DFT results

Calculations on Cd substituting for Ag in Au2AgSn (P4/mmm) (1 in 8) with HSE yield a density of states within about 0.4 eV of the Fermi energy of 0.256 states/eV per atom.